| Crystal | Method | Cohesive energy per atom [eV per atom] | experiment |
|---|---|---|---|
| CaF2-type cobalt disilicide | r2SCAN+rVV10 | 5.29 | cohesive energy 4.931 eV per atom (latent heat of sublimation) |